DFT results

Calculations on the band of the Si-Si stretch of SiH3 bonded to Si (mixed with the Ge-Si stretch of SiH2 bonded to Ge and Si; one mode per cell) at the reacting site after the step Si2H6(g) → Si2H5* + H* (at two bonded surface atoms (bare Ge and bare Ge)) on otherwise H-passivated (110) surface of Si (simulation cell of 1.3 nm²) with r2SCAN+rVV10 (remark: not checked against measurements; this method's intensities are noisy on Si and Ge, and weak ones by twofold or more; the product may have lower forms) yield an integrated IR absorption intensity per cell, polarised along the surface normal of 0.8 km/mol.